First-principles data

Within GAM, NiCuAs (P4/nmm) (lattice parameters set to NiZnAs values) is found to have a DOS within ~0.2 eV of EF of 0.722 states/eV per atom.
Within DFT-r2SCAN, K3NaC4N4 (Fmm2) is found to have a density of 1.625 g cm⁻³, an average distance from each atom to its closest neighbor of 1.705 Å, a lattice parameter a of 8.332 Å, a b lattice parameter of 12.33 Å, a lattice parameter c of 9.725 Å and a mean Na–neighbor distance (8 nearest neighbors) of 2.793 Å.
Ca2LaSc (P4mm) was studied in DFT-PBEsol, where its DOS within ~0.2 eV of EF equals 1.236 states/eV per atom, its Voigt–Reuss–Hill shear modulus equals 13.86 GPa, its VRH Young's modulus equals 35.15 GPa, its elastic constant C11 equals 48.70 GPa, its elastic constant C12 equals 3.24 GPa and its elastic constant C13 equals 22.63 GPa.
MgBe2ZnS4 (P-42m) (under biaxial strain of -1% in the (001) plane) was studied in rSCAN, where its mean atomic volume equals 17.4 Å^3/atom.
HfPd2Al (I4/mmm) was studied in DFT-PBEsol, where its mean atomic volume equals 16.0 Å^3/atom.
Within PET-MAD-S 1.6 (machine-learned potential), Hg6SSe4Te (P3m1) (remark: without LO-TO splitting) is found to have a highest-frequency Γ mode without LO–TO splitting of 239 cm⁻¹.
TiSi5C6 (P3m1) was studied in AM05, where its mean atomic volume equals 10.7 Å^3/atom.
Ca2BiSb2 (Immm) (under biaxial strain of -2.4% in the (100) plane) was studied in PET-MAD-S 1.6 (machine-learned potential), where its total energy per atom referenced to zero strain equals 8.119 meV/atom and its mean in-plane stress σ∥ (positive = tensile) equals -1.824 GPa.
SnSi4Ge2C (Cm) (under biaxial strain of -3% in the (001) plane) was studied in HISS, where its computed band-gap energy equals 0.00 eV.
ScPt2Ga (I4/mmm) was studied in HSE12s, where its computed band-gap energy equals 0.00 eV.
scheelite scandium orthovanadate (ε_biax = +1.5% in the (001) plane, all other strains zero) was studied in PBEsol+U, where its total energy per atom referenced to zero strain equals 5.653 meV/atom and its mean in-plane stress σ∥ (positive = tensile) equals 6.080 GPa.
Within rVV10, Tl2ZrBr6 (R-3) is found to have a harmonic mean of the directional hole effective masses of 1.303 mₑ.
AuIn2Pd2Sb (R-3m) was studied in PET-OMAD-S (machine-learned potential), where its formation energy equals -0.36 eV/atom.
GaAlBP3 (Imm2) was studied in MACE-MPA-0 (machine-learned potential), where its mean atomic volume equals 17.5 Å^3/atom.
Within DFT-r2SCAN, Cs2AuF (Cmcm) is found to have a density of 5.815 g cm⁻³, an average distance from each atom to its closest neighbor of 2.872 Å, a lattice parameter a of 4.670 Å, a b lattice parameter of 25.11 Å, a lattice parameter c of 4.693 Å and an average of the 6 shortest interatomic distances from the F site of 3.168 Å.
K2H2SSe (Pm) was studied in DFT-PBEsol, where its electron effective mass equals 0.36 mₑ.
Within DFT-PBEsol, La2NiZn (Amm2) (pressurized to 6 GPa) is found to have a DOS within ~0.2 eV of EF of 0.982 states/eV per atom and a ⟨vF⟩ of 2.820 10⁵ m/s.
Li5NBr2 (Immm) (+3.38% shear deformation between [010] and [100]) was studied in PET-OMat-S (machine-learned potential), where its total energy per atom referenced to zero strain equals 1.332 meV/atom and its shear stress τ equals 0.734 GPa.
BaSr3Mg2As4 (Cm) was studied in DFT-r2SCAN, where its density equals 4.157 g cm⁻³, its average distance from each atom to its closest neighbor equals 2.869 Å, its lattice parameter a equals 16.71 Å, its b lattice parameter equals 4.469 Å, its lattice parameter c equals 8.010 Å and its cell angle beta (conventional cell) equals 90.73 degrees.
CaTlInBrCl3 (Cm) was studied in PET-OMAD-S (machine-learned potential), where its formation energy equals -1.50 eV/atom.
Zr3GaC (Pm-3m) was studied in PET-MAD-S 1.6 (machine-learned potential), where its polycrystalline longitudinal sound velocity equals 6.046 km/s, its aggregate shear-wave velocity VS equals 3.528 km/s and its Debye temperature from elastic wave velocities equals 442.0 K.
Li5NI2 (Immm) was studied in DFT-PBEsol (remark: without LO-TO splitting), where its highest-frequency Γ mode without LO–TO splitting equals 615 cm⁻¹.
NbIrCo2 (P4/mmm) (+1.6% biaxial strain in the (110) plane) was studied in N12, where its mean atomic volume equals 13.0 Å^3/atom.
LiNi2IO6 (R3) was studied in CAM-B3LYP, where its computed band-gap energy equals 6.90 eV.